With rev-vdW-DF2, we obtain for the surface reaction CH$_{3}$CH(CH$_{3}$)NCHCHNC(CH$_{2}$)CH$_{3}$_ads → CH$_{3}$CH(CH$_{3}$)NCHCHN_ads + CH$_{3}$CCH$_{2}$_ads at the Ni/Si-terminated (111) surface of NiSi (remark: not checked against measurements) a Δ$_{r}$E for separately adsorbed species of -0.34 eV.
With rev-vdW-DF2, we obtain for the reaction (Cp)* → cyclo[CCHCHCHCH]* + H* on Si-terminated TiSi(210) (axes b < c < a) (remark: not checked against measurements) a Δ$_{r}$E for separately adsorbed species of -0.05 eV.
With rev-vdW-DF2, we obtain for the reaction Ti(CH3CH(CH3)O)(CH3C(CH3)O)* → Ti(CH3CH(CH3)O)* + CH3C(CH3)O* on Si/Ti-terminated C54-TiSi2(131) (axes a < b < c) (remark: this method puts whole depositions too far uphill) a Δ$_{r}$E for separately adsorbed species of 1.02 eV.
With rev-vdW-DF2 on r2SCAN+rVV10 geometries, we obtain for the reaction P-O + HCl → P-Cl + H-O of one molecule with one P-O bond in phosphosilicate glass with one P to eight Si (modelled as Si32P4O74) (at one 1.57 Å bond picked as typical, with the attacked P bonded to 4 O, and the leaving O to 1 P and 1 Si at an angle of 122° to the bond) (remark: the same calculation in r2SCAN+rVV10 missed its lab check on reaction energies; the glass is a bond-switching model; other bonds change too) a reaction energy relative to the gas-phase molecule and the pristine glass (negative = exothermic) of 1.00 eV.